Calculated properties

## ZnSnTe2, two-dimensional crystal
PBE results
hole effective mass (harmonic mean over directions): 0.186 mₑ

## WMoO6 in P4cc, -0.5% biaxial strain in the (001) plane
LDA results
remark: doubtful
hole effective mass (harmonic mean over directions): 1.791 mₑ

## GaAs (gallium(III) arsenide), (001) plane strained biaxially by -3%
LDA results
hole effective mass (harmonic mean over directions): 0.088 mₑ
strain energy per atom: 16.72 meV atom⁻¹
avg. in-plane stress (+ = tension): -4.104 GPa
measured: unstrained GaAs (F-43m): hole mass = 0.5 m_e (298 K)

## GaSc4N5 in R-3m, #166
LDA results
remark: doubtful: the gap is so narrow that the bands may be inverted
hole effective mass (harmonic mean over directions): 0.640 mₑ